Calculated properties

- orthorhombic Fe<sub>14</sub>CoSi (space group Cmmm, No. 65), neutral V<sub>Fe</sub> (site 1 of 6), vs. pure elements, 32 atoms/cell: r2SCAN formation energy 2.2 eV
- tetragonal Cu<sub>9</sub>ZnGa<sub>2</sub> (space group P4/mmm, No. 123), neutral Cu<sub>Ga</sub>, vs. pure elements, 48 atoms/cell: r2SCAN+rVV10 formation energy 0.4 eV
- hexagonal TiPdSi (space group P-62m, No. 189): LAK DOS near E<sub>F</sub> (about ±0.4 eV) 0.550 states/eV per atom
- monoclinic Zr<sub>6</sub>N<sub>5</sub> (space group C2/m, No. 12), (110) facet, 9.3 Å slab: HISS vacuum work function 3.3 eV
- tetragonal CrPt<sub>9</sub>Ga<sub>2</sub> (space group P4/mmm, No. 123): PBEsol DOS near E<sub>F</sub> (about ±0.4 eV) 0.785 states/eV per atom, spin polarization near the Fermi level 35.72 %, maximum spin magnetic moment on a single atom 2.437 μB
- trigonal ZrSnPt<sub>2</sub>S<sub>8</sub> (space group P3m1, No. 156), neutral Li<sub>i</sub>, vs. pure elements, 36 atoms/cell: HSE06 (remark: doubtful: it includes the strain energy of another functional's geometry) formation energy -1.5 eV
- tetragonal Ca<sub>3</sub>Ga<sub>2</sub>O<sub>6</sub> (space group I4/mmm, No. 139), (101) facet, 7.4 Å slab: r2SCAN+D3(BJ)-ATM surface energy γ 1.0 J/m²
- LaYAu4 (space group P4/mmm): PBEsol wavenumber of the lowest-lying optical phonon at the Brillouin zone centre (negative if imaginary) 41.83 cm⁻¹
- Zr3N2S (space group P63/mmc), Br substituting for S, 1 in 6: rMS-RPBEl DOS near E<sub>F</sub> (about ±0.4 eV) 0.295 states/eV per atom
- Ru3PtAl4 (space group R-3m), neutral Al-on-Ru antisite (14-fold site), 32-atom cell: HSE06 DOS near E<sub>F</sub> (about ±0.4 eV) 0.158 states/eV per atom
- cubic MgTi<sub>2</sub>O<sub>4</sub> (space group Fd-3m, No. 227): r2SCAN DOS near E<sub>F</sub> (about ±0.4 eV) 0.591 states/eV per atom
- cubic Ca<sub>2</sub>AuGa (space group Fm-3m, No. 225), neutral Ga<sub>i</sub>, vs. pure elements, 32 atoms/cell: r2SCAN formation energy 0.7 eV
- tetragonal MoPd<sub>12</sub>Sn<sub>3</sub> (space group P4/mmm, No. 123), Pb<sub>Sn</sub> (site 1 of 2), 1 out of 6: r2SCAN substitution energy 0.8 eV
- Nb2Mo2CN3 (space group P2/m), (110) surface, 12.7 Å film: PBEsol surface energy γ 2.6 J/m²
- Ta<sub>3</sub>W<sub>2</sub>Mo, thin (100)-oriented layer, about 8 Å thick, orientation given in the ordered crystal's axes, with niobium in place of the outermost tungsten: r2SCAN calculated E<sub>gap</sub> 0.0 eV
- monoclinic Be<sub>5</sub>Zn<sub>5</sub>S<sub>8</sub>Te<sub>2</sub> (space group Cm, No. 8), neutral Te<sub>i</sub>, vs. pure elements, 40 atoms/cell: r2SCAN formation energy 4.5 eV
- Ba2Au4ZnGe3 (space group P-4m2): r2SCAN+SOC DOS near E<sub>F</sub> (about ±0.4 eV) 0.410 states/eV per atom
- tetragonal sodium gallate (NaGaO<sub>2</sub>) (space group I-42d, No. 122), (110) facet, 7.3 Å slab: PBEsol E<sub>vac</sub> − E<sub>VBM</sub> 5.7 eV
- rhombohedral ordered Sn<sub>0.8</sub>Ge<sub>0.2</sub>Te (space group R-3m, No. 166), (11-20) facet, 8.8 Å slab: HISS (remark: doubtful: it includes the strain energy of another functional's geometry) surface energy γ 0.2 J/m²
- monoclinic BaSrLi<sub>2</sub>Bi<sub>2</sub>Te<sub>6</sub> (space group Pm, No. 6): PBEsol E<sub>form</sub> -0.9 eV/atom
- monoclinic Cd<sub>2</sub>ZnWO<sub>6</sub> (space group P2<sub>1</sub>/c, No. 14): GW (G0W0 from PBEsol) calculated maximum gap around the Fermi energy 3.536 eV, calculated E<sub>LUMO</sub> − E<sub>HOMO</sub> 3.536 eV
- cubic Rb<sub>2</sub>CdNiF<sub>6</sub> (space group Fm-3m, No. 225): AM05 (remark: not the ground state; doubtful: it includes the strain energy of another functional's geometry) E<sub>form</sub> -2.2 eV/atom
- tetragonal Cs2AgInCl6 (cesium silver indium chloride) (space group I4/mmm, tetragonal), S_{Cl} center, 1 in 18: PET-OMat-S (machine-learned potential) substitution energy 2.8 eV
- tetragonal ordered LiCl<sub>0.5</sub>Br<sub>0.5</sub> (space group P-4m2, No. 115), neutral V<sub>Cl</sub>, 32-site supercell: PBEsol+D3(BJ) calculated maximum gap around the Fermi energy 3.360 eV, calculated E<sub>LUMO</sub> − E<sub>HOMO</sub> 0.850 eV